Simulation summary

With r2SCAN meta-GGA, we obtain for oxygen vacancy (V_O) in the vicinity of the GeO2/Ge(111) interface (4.7 Å into the amorphous GeO2 from interface 1, at a site bonded to 2 Ge) (remark: one site in one model; the same calculation in HSE06 missed its lab check) an effective correlation energy U (charge +1) of -1.37 eV.

Calculations on a vacant Ge site near the boundary between HfO2 and a Ge(001) substrate (0.5 Å into the Ge from interface 1, the upper (001) face of Ge against HfO2, at a site bonded to 2 Ge + 2 O) with r2SCAN meta-GGA (remark: one site in one model; includes a wider rearrangement of the stack; not converged with the cell's size; the same calculation in HSE06 missed its lab check) yield an effective correlation energy U (charge -1) of 0.91 eV, an effective correlation energy U (charge -2) of -0.53 eV and an effective correlation energy U (charge -3) of 0.23 eV.

Calculations on O interstitial near the amorphous SiO2/amorphous InGaZnO4 interface (4.7 Å into the amorphous InGaZnO4 from interface 1, bonded to 1 Ga + 1 In + 1 O at charge +2, bonded to 2 Ga + 2 In at charge -2) with HISS (remark: one site in one model; includes a wider rearrangement of the stack; the defect moves or rebonds away from this site; not converged with the cell's size; the same calculation in HSE06 missed its lab check) yield an effective correlation energy U (charge -1) of -1.45 eV.

With r2SCAN meta-GGA, we obtain for the Ga_Si defect near the interface of Si3N4 with the polar faces of GaN (4.0 Å into the amorphous Si3N4 from interface 1, the Ga face, (0001), of GaN against Si3N4, at a site bonded to 4 N) (remark: one site in one model; its rebonding leaves an atom further out short of a bond; involves a charge at which the stack's own anions bond to each other; the same calculation in HSE06 missed its lab check) an effective correlation energy U (charge 0) of -2.27 eV.

Calculations on substitutional N at the O site in a-InGaZnO with In:Ga:Zn = 2:2:1 (at an O site originally bonded to Ga at 1.85 Å, Ga at 1.86 Å, In at 2.25 Å) with HSE06 (relaxed in HSE06) (remark: a learned potential made the glass; not checked against measurements, and a related check on crystals missed; one site in one model; includes a lasting rearrangement of the glass) yield an effective correlation energy U of -0.02 eV.

With r2SCAN meta-GGA, we obtain for interstitial O in a non-crystalline In-Ga-Zn mixed oxide (In:Ga:Zn = 1:1:2 by moles of metal) (at a site where it rests at charge 0 as a peroxide ion, with O bonded to Zn at 1.97 Å, In at 2.17 Å, and O bonded to Zn at 2.06 Å, Zn at 2.06 Å, Zn at 2.41 Å) (remark: a learned potential made the glass; not checked against measurements, and a related check on crystals missed; a single hole may be bound too weakly; one site in one model) an effective correlation energy U of -0.48 eV.

Calculations on the O interstitial near the interfaces of a Hf0.5Zr0.5O2/SiO2/Si(001) gate stack (1.5 Å into the amorphous SiO2 from interface 3, the second interface of SiO2 with Hf0.5Zr0.5O2, bonded to 1 O + 1 Si at charge 0, bonded to 2 Si at charge -2) with HSE06 hybrid DFT (remark: one site in one model; not converged with the cell's size; this method missed its lab check) yield an effective correlation energy U (charge -1) of -1.02 eV.

Calculations on an As vacancy near the interface of HfO2 on GaAs(110) (7.1 Å into the GaAs from interface 1, the upper (110) face of GaAs against HfO2, at a site bonded to 4 Ga) with HSE06 hybrid DFT (remark: one site in one model; the defect moves or rebonds away from this site; this method missed its lab check) yield an effective correlation energy U (charge -1) of 0.77 eV and an effective correlation energy U (charge -2) of -0.60 eV.

Calculations on Ga on Si's site near the interface of SiO2 on the polar faces of Al0.25Ga0.75N (1.8 Å into the amorphous SiO2 from interface 1, the metal face, (0001), of Al0.25Ga0.75N against SiO2, at a site bonded to 4 O) with r2SCAN meta-GGA (remark: one site in one model; involves a charge at which the stack's own anions bond to each other; the same calculation in HSE06 missed its lab check) yield an effective correlation energy U (charge 0) of 0.55 eV.

Calculations on interstitial hydrogen near the interface of amorphous SiO2 on (010) β-Ga2O3 (0.6 Å into the amorphous SiO2 from interface 2, bonded to 1 O at charge +1, bonded to 1 Ga at charge -1) with HSE06 hybrid DFT (remark: one site in one model; this method missed its lab check) yield an effective correlation energy U (charge 0) of -4.54 eV.

With TASK, we obtain for interstitial O near the interface of Al2O3 on As-terminated In0.5Ga0.5As(001) (3.1 Å into the In0.5Ga0.5As from interface 1, the upper As-terminated (001) face of In0.5Ga0.5As against Al2O3, bonded to 1 As + 1 Ga at charge 0, bonded to 1 Al + 1 Ga at charge -2) (remark: one site in one model; not converged with the cell's size; its depth differs with its charge; the same calculation in HSE06 missed its lab check) an effective correlation energy U (charge -1) of 0.35 eV.

With HISS, we obtain for oxygen vacancy (V_O) close to the interface between amorphous ZrO2 and amorphous SiO2 (4.1 Å into the amorphous SiO2 from interface 2, at a site bonded to 2 Si) (remark: one site in one model; not converged with the cell's size; the same calculation in HSE06 missed its lab check) an effective correlation energy U (charge +1) of -1.84 eV.

With HSE06 hybrid DFT, we obtain for O_i near the SiO2/4H-SiC(1-100) interface (4.7 Å into the amorphous SiO2 from interface 2, bonded to 1 O + 1 Si at charge 0, bonded to 2 Si at charge -2) (remark: one site in one model; this method missed its lab check) an effective correlation energy U (charge -1) of 0.03 eV.

Calculations on interstitial O in a non-crystalline In-Ga-Zn mixed oxide (In:Ga:Zn = 2:1:2 by moles of metal) (at a site where it rests at charge 0 as a peroxide ion, with O bonded to Zn at 2.00 Å, In at 2.14 Å, and O bonded to Zn at 1.93 Å, In at 2.27 Å) with HISS (remark: a learned potential made the glass; not checked against measurements, and a related check on crystals missed; a single hole may be bound too weakly; one site in one model; includes a lasting rearrangement of the glass) yield an effective correlation energy U of -0.66 eV.

With TASK, we obtain for oxygen vacancy (V_O) close to the interface between amorphous La2O3 and amorphous HfO2 (5.2 Å into the amorphous HfO2 from interface 2, at a site bonded to 3 Hf) (remark: one site in one model; includes a wider rearrangement of the stack; not converged with the cell's size; the same calculation in HSE06 missed its lab check) an effective correlation energy U (charge 0) of 0.54 eV.

With HISS, we obtain for H interstitial near the amorphous Al2O3/amorphous Si3N4 interface (4.0 Å into the amorphous Si3N4 from interface 2, bonded to 1 N at charge +1, bonded to 1 N at charge -1) (remark: one site in one model; the H stays a proton, with its electrons on the stack's own atoms; the same calculation in HSE06 missed its lab check) an effective correlation energy U (charge 0) of -4.93 eV.

With HISS, we obtain for interstitial H near the interface of orthorhombic Hf0.5Zr0.5O2(100) on amorphous Al2O3 (0.9 Å into the orthorhombic Hf0.5Zr0.5O2 from interface 2, bonded to 1 O at charge +1, bonded to 1 Al + 1 Hf + 1 Zr at charge -1) (remark: one site in one model; the H stays a proton, with its electrons on the stack's own atoms; the same calculation in HSE06 missed its lab check) an effective correlation energy U (charge 0) of -2.64 eV.

With HSE06 hybrid DFT, we obtain for Ta on Hf's site near the interface of amorphous HfO2 on amorphous SiO2 (0.1 Å into the amorphous HfO2 from interface 2, at a site bonded to 7 O) (remark: one site in one model; includes a wider rearrangement of the stack; not converged with the cell's size; this method missed its lab check) an effective correlation energy U (charge -1) of 0.91 eV, an effective correlation energy U (charge -2) of -0.25 eV and an effective correlation energy U (charge -3) of 0.88 eV.

Calculations on V_In close to the interface of Al2O3 and In-terminated InP(001) (3.5 Å into the InP from interface 1, the upper cation-terminated (001) face of InP against Al2O3, at a site bonded to 4 P) with TASK (remark: one site in one model; includes a wider rearrangement of the stack; the same calculation in HSE06 missed its lab check) yield an effective correlation energy U (charge -2) of -0.36 eV.

With HSE06 hybrid DFT, we obtain for interstitial O in amorphous In-Ga oxide (In:Ga = 1:5) (at a site where it rests at charge 0 as a peroxide ion, with O bonded to Ga at 2.00 Å, Ga at 2.09 Å, and O bonded to Ga at 1.87 Å, Ga at 1.99 Å) (remark: a learned potential made the glass; not checked against measurements, and a related check on crystals missed; a single hole may be bound too weakly; one site in one model; includes a lasting rearrangement of the glass) an effective correlation energy U of -1.16 eV.

Calculations on the H interstitial at the SiO2/Si0.75Ge0.25(110) interface (Si0.75Ge0.25 strained to Si) (9.5 Å into the Si0.75Ge0.25 from interface 2, bonded to 2 Si at charge +1, bonded to 1 Si at charge -1) with HSE06 hybrid DFT (remark: one site in one model; this method missed its lab check) yield an effective correlation energy U (charge 0) of -0.54 eV.

Calculations on interstitial H near the interface of ZrO2/SiO2 on Si(001) (0.7 Å into the amorphous SiO2 from interface 1, the upper (001) face of Si against SiO2, bonded to 2 Si at charge +1, bonded to 1 Zr at charge -1) with r2SCAN meta-GGA (remark: one site in one model; its rebonding leaves an atom further out short of a bond; its depth differs with its charge; the same calculation in HSE06 missed its lab check) yield an effective correlation energy U (charge 0) of -1.23 eV.

With r2SCAN meta-GGA, we obtain for a Ga vacancy near the Al2SiO5/GaN(0001) interface (3.5 Å into the GaN from interface 1, the Ga face, (0001), of GaN against Al2SiO5, at a site bonded to 4 N) (remark: one site in one model; includes a wider rearrangement of the stack; the same calculation in HSE06 missed its lab check) an effective correlation energy U (charge 0) of -0.23 eV.

Calculations on a Sb_2O≡Ga• centre near the interface of Al2O3 on Ga-terminated GaSb(001) (0.0 Å into the GaSb from interface 1, the upper cation-terminated (001) face of GaSb against Al2O3) with HSE06 hybrid DFT (remark: one site in one model; this method failed its lab check on Si and SiC) yield an effective correlation energy U (charge 0) of -0.16 eV.